Simulation summary

[PBE0-D3(BJ)//ωB97X-D3(BJ)] reaction C2H5(g) + e⁻ → CH3CH⁺(g, rearranged) + H⁻(g) + e⁻, parent molecule: ethyl radical (remark: not checked against measurements): thermochemical threshold at 0 K = 11.29 eV
[B2GP-PLYP-D3(BJ)//ωB97X-D3(BJ)] the gas-phase dissociative ionization e⁻ + SiEtCl → SiCl + C2H5⁺ + 2 e⁻ (remark: not checked against measurements): thermochemical threshold at 0 K = 10.97 eV
[DFT (LDA)] wurtzite GaN with 8.33% Sc on the cation sublattice, (0001) film at 0% biaxial strain, one quasi-random Ga44Sc4N48 cell, single domain (remark: the same calculation in r2SCAN+rVV10 missed its lab check): out-of-plane d33,f of a substrate-clamped film = 2.85 pm/V
[optB88-vdW//rev-vdW-DF2] the reaction MoO2Cl2* → MoOCl2* + O* on Si-terminated tetragonal MoSi2(112) precovered with 12.1 O per nm², 1.24 nm² cell (remark: this method puts whole depositions too far uphill; the surface itself rearranges; an adsorbed state may be short-lived; it may split as it lands; the layer rearranges into a higher form than its reference, and a lower one may exist; the layer has a lower arrangement that the search missed; may include a further rebuilding of the surface): reaction energy with each species adsorbed separately = 1.43 eV
[DFT-r2SCAN] Sn atom at the [1-210]-axis symmetric tilt grain boundary on the (10-12) plane of hcp Ru, substituting for Ru 1.9 Å from the boundary plane, one solute atom per 0.69 nm² (remark: this method missed its lab check): solute binding energy relative to a substitutional site in bulk Ru, negative if bound = -0.12 eV
[DFT-r2SCAN] amorphous InGaO_x (In/Ga = 1/1), O atom (bonded to 2 In and 1 Ga; 2.82 Å from the defect) at an O vacancy (charge 0; the missing O was bonded to 3 Ga; nearest metals Ga at 1.5 Å, Ga at 1.7 Å, Ga at 2.5 Å, In at 3.0 Å and Ga at 3.3 Å) (remark: not checked against measurements; a learned potential made the glass; with the core hole its sign may differ): O 1s XPS binding energy shift (initial-state approximation) referenced to the mean of all O sites in the defect-free film = 0.31 eV, initial-state O 1s core-level binding energy shift relative to the same atom in the defect-free structure = 0.42 eV
[RPBE on r2SCAN+rVV10 geometries] W adatom on free-standing h-BN monolayer containing a four-atom nanopore (one N and its three nearest neighbours) with one H attached to each of its 6 rim atoms (remark: the same calculation in r2SCAN+rVV10 missed its lab check): adsorption energy at the most stable site, relative to the isolated atom (positive = bound) = -0.09 eV, saddle-point energy for passing through, measured from the free-atom limit = 1.27 eV, energy at the most stable site relative to an adatom on the pristine sheet = -0.03 eV, energy of the penetration transition state referenced to the adatom on the pristine sheet = 1.15 eV
[r2SCAN with HSE06 band edges] anatase TiO2 (I41/amd), As on Ti's site (remark: a further charge may be stable; this method missed its lab check): only stable charge state q = 1 e